DFT results

At the SevenNet-l3i5 (machine-learned potential) level, cubic Mn7Pd (Fm-3m, no. 225) (-3% biaxial strain in the (001) plane) shows a ΔE vs. the undeformed cell of 16.23 meV atom⁻¹ and an avg. in-plane stress (+ = tension) of -8.580 GPa.